| Formula | Space group | Theory | ΔE_f [eV per atom] |
|---|---|---|---|
| MgIr4Ga3 | R-3m | DFT-r2SCAN | -0.53 |
| V2IrB2 | Pnnm | DFT-r2SCAN | -0.75 |